First-principles data

Task: estimate the GFN1-xTB (tight binding) result for 8H-SiC [P63mc] (+1.6% uniaxial strain along [1-100], other dimensions held).
Answer: calculated bandgap energy 2.10 eV
Experiment gives unstrained SiC (8H, P63mc) a band gap of 2.86 eV (indirect, exciton gap).

Task: estimate the DFT-PBEsol result for orthorhombic TaNbCN [Pmm2] (+2.4% biaxial strain in the (010) plane).
Answer: lowest zone-center optical phonon frequency (negative if imaginary) 154.8 cm^-1

Q: What does DFT-PBEsol give for monoclinic LaAu3GaAl [P2/m] (remark: doubtful: it includes the strain energy of another functional's geometry)?
A: The E_f is -0.64 eV per atom.

Q: What does DFT (LDA) give for hexagonal ordered W0.25Mo0.75N [P-6m2]?
A: The atomic volume is 9.8 Å³ per atom.

Q: What does r2SCAN+D3(BJ) give for tetragonal Na2CaH2Cl2 [P4/mmm]?
A: The calculated bandgap energy is 3.14 eV.

Task: estimate the PBE+U result for cubic Ba2NiVO6 [Fm-3m].
Answer: lattice constant a 8.033 Å

Q: What does vdW-DF-cx give for MgCuO2 [P4/mmm]?
A: The E_f is -1.56 eV per atom.

Task: estimate the PBE+U result for cubic Mg3Cr4O6F6 [I-43m].
Answer: largest local spin magnetic moment μ_spin 3.030 Bohr magnetons

Q: What does PW91 give for orthorhombic Fe3Pt4Ni5 [Pmmm] (remark: doubtful: it includes the strain energy of another functional's geometry)?
A: The E_f is -0.15 eV per atom.

Q: What does DFT (LDA) give for cubic Cs2OsBr6 [Fm-3m]?
A: The E_f is -1.26 eV per atom.

Task: estimate the PET-OMat-S (machine-learned potential) result for ZrSnS4 [P-4m2] (at 1 GPa).
Answer: atomic volume 21.8 Å³ per atom

Q: What does DFT-PBE give for tetragonal K3Cd2Cl7 [I4/mmm]?
A: The electron effective mass m* is 0.44 mₑ.